DFT results

HSE06 ΔSCF predicts that a Si atom (bonded to 2 Si at 2.31 to 2.34 Å and 1 Ge at 2.44 Å; 0.0 Å from the defect's centre; 0.7 Å into the Si0.75Ge0.25 from the interface) at a Si dangling bond (backed by two Si and one Ge, a centre of the Pb family) (charge -1; 0.7 Å into the Si0.75Ge0.25 from the interface) in a stack of SiO2/Si0.75Ge0.25(001) system with the in-plane lattice parameter fixed to that of Si (remark: atoms' shifts narrowly missed their lab check; one small model of the interface; the alloy is an ordered stand-in; the frozen core made Si's shifts 12% too large in test molecules) has a core-level Si 2p binding-energy shift (relative to the same atom without the defect) of -1.48 eV.
r2SCAN molecular dynamics predicts that one impact of a neutral 25 eV Ar atom on H-passivated Si(110) (one H per top-layer Si) (perpendicular incidence, path 1.30 Å from H lying 1.2 Å above the top and 1.31 Å from Si lying at the top itself, slab temperature 0 K, depths referenced to the highest host atom, positive downward) (remark: one trajectory, not a mean) has a kinetic energy of the projectile (at 1.2 fs) of 25.01 eV, a kinetic energy of the projectile (at 7.1 fs) of 24.88 eV, a kinetic energy of the projectile (at 13.1 fs) of 24.07 eV, a kinetic energy of the projectile (at 19.2 fs) of 21.86 eV, a kinetic energy of the projectile (at 25.9 fs) of 18.02 eV and a kinetic energy of the projectile (at 34.1 fs) of 12.96 eV.
HSE predicts that an O vacancy with added N near the interface of orthorhombic Hf0.5Zr0.5O2(100) on amorphous Al2O3 (0.7 Å into the amorphous Al2O3 from interface 1) (remark: one site in one model; the passivant doesn't stay bonded at the defect) has a net spin moment (charge state +5) of 0.00 μB, a length of the N atom's shortest bond, to O (charge state +5) of 1.211 Å and an intrinsic atomic orbital (IAO) charge of the N atom (charge state +5) of 0.37 e.
r2SCAN on HSE06 geometries predicts that the Hf–Ti complex (Hf_Al–Ti_Al) in AlN (charge 0, spin 1, about C1 symmetry, nucleus: Al with 4 N at 1.85 to 1.90 Å, 3.15 Å from the atom with the most spin) has a quadrupole coupling eQVzz/h of ²⁷Al of 2.61 MHz and a net spin on the atom (in its Voronoi cell) of 0.011 electrons.
r2SCAN on HSE06 geometries gives a Cd-for-Si substitution (Cd_Si) in 4H-SiC (4H polytype, charge -1, spin 1/2, on the hexagonal site of Si, about C1 symmetry, nucleus: C with 4 Si at 1.87 to 1.89 Å, 2.87 Å from the atom with the most spin, mean of 2 alike) (remark: in a test radical the isotropic part was over 25% off the all-electron value) an isotropic ¹³C hyperfine coupling a of 11.4 MHz and an axial ¹³C hyperfine coupling b (A∥ = a + 2b) of 3.84 MHz.
HSE gives a vacancy of O in ZrSiO4 in I41/amd (charge +1, spin 1/2, about Cs symmetry, nucleus: O with 1 Si at 1.63 Å and 2 Zr at 2.16 to 2.23 Å, 3.51 Å from the atom with the most spin, mean of 2 alike) (remark: this charge is never the stable one) a net p spin on the atom (in its PAW sphere) of 0.010 electrons.
r²SCAN predicts that the As–P complex (As_Te–P_Te) in CdTe (q = +2) has a Bader charge of Cd (one atom 2.4 Å from the defect's centre) of 0.58 e, a Bader charge of Cd (mean over 2 atoms 3.2 Å from the defect's centre) of 0.62 e, a Bader charge of Te (one atom 3.5 Å from the defect's centre) of -0.44 e, a Bader charge of Cd (one atom 3.5 Å from the defect's centre) of 0.59 e, a Bader charge of Cd (one atom 3.6 Å from the defect's centre) of 0.57 e and a Bader charge of Te (one atom 4.2 Å from the defect's centre) of -0.58 e.
rev-vdW-DF2 predicts that the reaction SiH3N(CH3)2* → SiH2N(CH3)2* + H* on Si-terminated IrSi(011) (axes b < a < c) precovered with 5.1 F per nm² (1.57 nm² cell) (remark: this method missed its lab check on clean surfaces' barriers; only an estimate, as no saddle converged; the clean surface's value is doubtful) has an energy of the transition state less that on the clean surface, both relative to the gas of 0.44 eV.
DD-PBE0 on HSE06 geometries predicts that a Te-for-O substitution (Te_O) in quartz (SiO2) in P3221 (charge +1, spin 1/2, about C1 symmetry, nucleus: O with 2 Si at 1.62 to 1.63 Å, 3.13 Å from the atom with the most spin) has an isotropic ¹⁷O hyperfine coupling a of -5.67 MHz, an axial ¹⁷O hyperfine coupling b (A∥ = a + 2b) of -2.83 MHz, a quadrupole coupling eQVzz/h of ¹⁷O of -5.69 MHz and a net spin on the atom (in its Voronoi cell) of 0.022 electrons.
r²SCAN predicts that an In atom (bonded to 5 O; to 6 O without the defect; 2.42 Å from the defect) at an O vacancy (charge +2; the missing O was bonded to 3 In and 1 Zn; nearest metals In at 2.2 Å, In at 2.4 Å, In at 2.4 Å, Zn at 2.9 Å and Ga at 3.5 Å) in amorphous In-Ga-Zn oxide (In:Ga:Zn = 2:1:1) (remark: not checked against measurements; a learned potential made the glass; includes a lasting rearrangement of the glass; without the cell's charged background, about 0.2 eV higher per unit of positive charge; with the core hole its sign may differ) has an initial-state In 1s binding-energy shift (relative to its element's mean in the defect-free film) of -0.10 eV and an initial-state In 1s binding-energy shift (relative to the same atom without the defect) of 0.27 eV.
ωB97M-V//r2SCAN+rVV10 gives the reaction ZrCp(NMe2)3 → Zr(C5H5)(NMe2)2* + NMe2* (dissociative adsorption) on bare (-111) surface of monoclinic HfO2 (1.31 nm² supercell) (remark: not checked against measurements) a reaction energy (from the separated reactants to the product) of -3.68 eV.
RPBE//rev-vdW-DF2 predicts that the reaction acac* → CH3C(O)CHC(CH2)O* + H* on Al/Cu-terminated η2-CuAl(001) (axes b < c < a) (acac: acetylacetonate) (remark: not checked against measurements) has a reaction energy (each species adsorbed separately) of -0.21 eV.
r²SCAN predicts that cleavage on the (110) plane of BAs in F-43m (both surfaces B–As terminated, initial interplanar distance 1.69 Å at the cleavage plane) has a rigid separation energy (at a rigid opening of 0.15 Å) of 0.153 J/m², a rigid separation energy (at a rigid opening of 0.3 Å) of 0.524 J/m², a rigid separation energy (at a rigid opening of 0.45 Å) of 1.014 J/m², a rigid separation energy (at a rigid opening of 0.6 Å) of 1.551 J/m², a rigid separation energy (at a rigid opening of 0.8 Å) of 2.267 J/m² and a rigid separation energy (at a rigid opening of 1.05 Å) of 3.072 J/m².
ωB97M-V//ωB97X-D3(BJ) predicts that the gas-phase ion-pair formation e⁻ + SbH2(NiPr2) → SbH(NiPr2)⁺ + H⁻ + e⁻ (remark: not checked against measurements) has a thermochemical threshold energy at 0 K of 8.35 eV.
HSE06-D3(BJ) on r2SCAN+rVV10 geometries predicts that a bilayer of WSiGeN4 (N-Ge-N-W-N-Si-N from the bottom) on MoSi2N4 in AbBcBbA AbBcBbA stacking (sites labeled bottom to top, uppercase for anions and lowercase for cations, strained to the same lattice parameter) (remark: not checked against measurements) has an electrostatic potential step (vacuum above minus below) of 560.9 mV.
GGA-PBEsol gives the band of the N-H stretch of weakly hydrogen-bonded NH2 bonded to Hf and Si (mixed with the antisymmetric N-H stretch of hydrogen-bonded NH2 bonded to Hf and Si; the higher in wavenumber of 2 such; one mode per cell) at the reacting site after the step N-H* + HfI4 → N-HfI3* + HI on β-Si3N4(0001) with surface densities of 6.0 nm⁻² for NH2 and 6.0 nm⁻² for NH (1.5 nm² surface cell) (remark: such values missed their lab check in r2SCAN+rVV10; the product may have lower forms) a harmonic wavenumber of 3377 cm-1.